Q: What does r2SCAN meta-GGA give for Zr5Mo (space group C2/m)?
A: The shortest distance from Zr to its first shell of neighbours is 2.789 Å and the longest distance from Zr to its first shell of neighbours is 3.683 Å.